Task: estimate the HSE06 + spin-orbit coupling result for n-type carriers in CaPdBN (P4/nmm).
Answer: maximum power factor per unit relaxation time (PF/τ) at room temperature 20 ×10¹⁰ W/(m K² s), maximum power factor per unit relaxation time (PF/τ) at 600 K 64 ×10¹⁰ W/(m K² s) and maximum power factor per unit relaxation time (PF/τ) at 900 K 110 ×10¹⁰ W/(m K² s)

Q: What does r2SCAN + spin-orbit coupling give for electrons in Ca2Pd3O8 (R-3m) (remark: The undoped crystal's own electrons and holes change the coefficient by 10 μV/K or more up to 10¹⁸ per cm³ at 900 K, and the second set's often at heavier doping and lower temperature too. Those values hang on the gap, and on giving electrons and holes the same relaxation time. r2SCAN usually makes a gap too narrow. HSE06 gives these bands a gap of 2.78 eV)?
A: The S at carrier concentration 1e+18 cm⁻³ and T = 300 K is -706 uV/K, the S at carrier concentration 1e+19 cm⁻³ and T = 300 K is -508 uV/K, the S at carrier concentration 1e+20 cm⁻³ and T = 300 K is -310 uV/K and the S at carrier concentration 1e+21 cm⁻³ and T = 300 K is -121 uV/K.

Task: estimate the r²SCAN result for K3Sc(PO4)2 (P-3).
Answer: vibrational frequency with the highest IR intensity 955 cm⁻¹, integrated intensity of the strongest infrared absorption band 2812 km/mol, IR intensity summed over all modes 10633 km/mol and highest polar longitudinal optical phonon frequency 1182 cm⁻¹

Task: estimate the HSE06 + spin-orbit coupling result for electrons in Y(SeO3)F (P21/m).
Answer: maximum power factor per unit relaxation time (PF/τ) at room temperature 6.9 ×10¹⁰ W/(m K² s), maximum power factor per unit relaxation time (PF/τ) at 600 K 18 ×10¹⁰ W/(m K² s) and maximum power factor per unit relaxation time (PF/τ) at 900 K 30 ×10¹⁰ W/(m K² s)

Q: What does HSE06 + spin-orbit coupling give for p-type conduction in CuTaO3 (C2/m) (remark: The holes are so heavy that they may hop rather than move in bands, which the calculation assumes)?
A: The S at carrier concentration 1e+18 cm⁻³ and T = 900 K is 839 uV/K, the S at carrier concentration 1e+19 cm⁻³ and T = 900 K is 641 uV/K, the S at carrier concentration 1e+20 cm⁻³ and T = 900 K is 442 uV/K and the S at carrier concentration 1e+21 cm⁻³ and T = 900 K is 244 uV/K.

Q: What does r²SCAN give for Na2SrMg(PO4)2 (C2/c)?
A: The root-mean-square displacement of Na along one axis at 0 K is 0.067 Å, the root-mean-square displacement of Sr along one axis at 0 K is 0.043 Å, the root-mean-square displacement of Mg along one axis at 0 K is 0.049 Å, the root-mean-square displacement of P along one axis at 0 K is 0.040 Å and the root-mean-square displacement of O along one axis at 0 K is 0.061 Å.

Task: estimate the r2SCAN+U and HSE06 result for CuNi2(PO4)2 (P-1).
Answer: vibrational frequency with the highest IR intensity 974 cm⁻¹, integrated intensity of the strongest infrared absorption band 1835 km/mol, IR intensity summed over all modes 8167 km/mol and highest polar longitudinal optical phonon frequency 1187 cm⁻¹

Q: What does r²SCAN give for B4C (Cm)?
A: The Fröhlich coupling constant α for holes is 0.201, the Eb (hole polaron) is 18 meV, the polaron-renormalised hole mass is 0.59 m_e and the ⟨ħω_LO⟩ is 88 meV.

Q: What does r²SCAN give for La2Zr2O5S2 (I4/mmm) (remark: without LO-TO splitting)?
A: The maximum zone-center phonon frequency (no LO-TO splitting) is 835 cm⁻¹.

Q: What does r²SCAN give for PbCuTe2O7 (Pbcm) (remark: has imaginary modes)?
A: The largest imaginary phonon frequency is -52 cm⁻¹, the maximum phonon frequency is 797 cm⁻¹ and the maximum ωLO(Γ) is 797 cm⁻¹.

Task: estimate the r²SCAN result for Pd4Se (P-421c).
Answer: root-mean-square displacement of Pd along one axis at 298 K 0.094 Å and root-mean-square displacement of Se along one axis at 298 K 0.084 Å

Q: What does r²SCAN give for olivine-type NaTmGeO4?
A: The u_rms(Ge) along a at 298 K is 0.065 Å, the √⟨u_b²⟩ of Ge at 298 K is 0.073 Å, the u_rms of Ge along c at 298 K is 0.065 Å, the u_rms(O) along a at 298 K is 0.085 Å, the √⟨u_b²⟩ of O at 298 K is 0.090 Å and the u_rms of O along c at 298 K is 0.083 Å.

Task: estimate the HSE06 + spin-orbit coupling result for n-type carriers in Pb4SeBr6 (Imm2).
Answer: maximum power factor per unit relaxation time (PF/τ) at room temperature 5.7 ×10¹⁰ W/(m K² s), maximum power factor per unit relaxation time (PF/τ) at 600 K 14 ×10¹⁰ W/(m K² s) and maximum power factor per unit relaxation time (PF/τ) at 900 K 20 ×10¹⁰ W/(m K² s)

Q: What does r2SCAN + spin-orbit coupling give for p-type conduction in PrBi2O4Br (P4/mmm)?
A: The S at carrier concentration 1e+18 cm⁻³ and T = 900 K is 750 uV/K, the S at carrier concentration 1e+19 cm⁻³ and T = 900 K is 552 uV/K, the S at carrier concentration 1e+20 cm⁻³ and T = 900 K is 356 uV/K and the S at carrier concentration 1e+21 cm⁻³ and T = 900 K is 171 uV/K.

Task: estimate the r²SCAN result for Cu4ZrS4 (I-42m) (remark: signs depend on the cell's orientation).
Answer: piezoelectric coefficient d14 -1.1 pC/N and piezoelectric coefficient d36 -3.3 pC/N

Q: What does r²SCAN give for Sr2SiO3Cl2 (I4/m)?
A: The root-mean-square displacement of Sr along one axis at 298 K is 0.103 Å, the root-mean-square displacement of Si along one axis at 298 K is 0.075 Å, the root-mean-square displacement of O along one axis at 298 K is 0.097 Å and the root-mean-square displacement of Cl along one axis at 298 K is 0.154 Å.

Task: estimate the r2SCAN+rVV10 result for K2SrCeSe4 (P2/m) (T = 300 K).
Answer: median vg of heat-carrying phonons along the κ_max direction 1.4 km/s and median lifetime of the phonons responsible for heat conduction along the easiest heat-flow direction 11 ps

Task: estimate the PBEsol result for MnCoSi (P-62m).
Answer: bulk resistivity at room temperature 55 μΩ·cm

Task: estimate the r²SCAN result for Cu2Mg7O9 (P-1).
Answer: maximum phonon frequency 678 cm⁻¹, maximum ωLO(Γ) 678 cm⁻¹, phonon band center 371 cm⁻¹, first-moment Debye temperature 713 K, largest phonon band gap 0 cm⁻¹ and ZPVE 69.1 meV per atom

Q: What does r²SCAN give for aurostibite (AuSb2)?
A: The plasma frequency is 4.9 eV, the rms Fermi velocity is 0.79 ×10⁶ m/s, the density of states at the Fermi level for both spins is 0.38 per eV per atom, the λe-ph is 0.39, the transport electron-phonon coupling constant is 0.40 and the energy below which phonons contribute 50% of the transport coupling constant λtr is 7.4 meV.

Q: What does r²SCAN give for calcium-ferrite-type CaGa2O4 (Pnma) (T = 300 K)?
A: The frequency at 50% cumulative lattice thermal conductivity is 97 cm⁻¹ and the frequency at 90% cumulative lattice thermal conductivity is 244 cm⁻¹.

Task: estimate the r²SCAN result for Ba3SnS4 (Pmm2).
Answer: refractive index na (E ∥ a) 2.617, refractive index nb (E ∥ b) 2.404 and refractive index for light polarized along the c axis 2.384

Q: What does r²SCAN give for Sr2MgHfS5 (Cmc21)?
A: The electronic part of the relative permittivity (εel) is 5.34, the ionic part of the relative permittivity is 17.0, the optical index n is 2.31, the birefringence is 0.205, the reflectance R (hν < Eg) is 0.157 and the electronic polarizability is 30.0 Å³ per formula unit.

Q: What does r²SCAN give for Ba2CaCu3F14 (C2/c)?
A: The root-mean-square displacement of Ba along one axis at 0 K is 0.040 Å, the root-mean-square displacement of Ca along one axis at 0 K is 0.049 Å, the root-mean-square displacement of Cu along one axis at 0 K is 0.039 Å and the root-mean-square displacement of F along one axis at 0 K is 0.065 Å.